Fm-3m SrO(100) on P4/mbm RbAlF4(001)
functional: r²SCAN+rVV10 with HSE06 band edges
ΔE$_v$ (SrO relative to RbAlF$_4$): 3.54 eV
ΔE$_c$ (SrO relative to RbAlF$_4$): -1.34 eV

orthorhombic ScAlN$_2$(110) [wurtzite (10-10)]/cubic ZnTe(110) interface
functional: r²SCAN+rVV10 with HSE06 band edges
ΔE$_v$ (ScAlN$_2$ relative to ZnTe): -1.66 eV
ΔE$_c$ (ScAlN$_2$ relative to ZnTe): 0.514 eV

rhombohedral BaSiF$_6$(10$\bar{1}$0)/tetragonal Sr$_4$P$_2$O(001) interface
functional: r²SCAN+rVV10 with HSE06 band edges
ΔE$_v$ (BaSiF$_6$ relative to Sr$_4$P$_2$O): -6.23 eV
ΔE$_c$ (BaSiF$_6$ relative to Sr$_4$P$_2$O): 2.18 eV

orthorhombic RbO(011)/cubic ZnSe(110) interface
functional: r²SCAN+rVV10 with HSE06 band edges
ΔE$_v$ (RbO relative to ZnSe): 1.73 eV
ΔE$_c$ (RbO relative to ZnSe): 2.89 eV

C2/c BiVO4(010) on F-43m BN(100)
functional: r²SCAN+rVV10 with HSE06 band edges
ΔE$_v$ (BiVO$_4$ relative to BN): -1.35 eV
ΔE$_c$ (BiVO$_4$ relative to BN): -4.00 eV

orthorhombic AlGaN$_2$(100) [wurtzite (11-20)]/cubic CaF$_2$(110) interface, fit 2
functional: r²SCAN+rVV10 with HSE06 band edges
ΔE$_v$ (AlGaN$_2$ relative to CaF$_2$): 4.74 eV
ΔE$_c$ (AlGaN$_2$ relative to CaF$_2$): -0.361 eV

Fm-3m RbI(110) on F-43m InP(110)
functional: r²SCAN+rVV10 with HSE06 band edges
ΔE$_v$ (RbI relative to InP): -1.97 eV
ΔE$_c$ (RbI relative to InP): 1.25 eV

cubic GaN(111)A/hexagonal YCuO$_2$(11$\bar{2}$0) interface
functional: r²SCAN+rVV10 with HSE06 band edges
ΔE$_v$ (GaN relative to YCuO$_2$): -0.615 eV
ΔE$_c$ (GaN relative to YCuO$_2$): -1.54 eV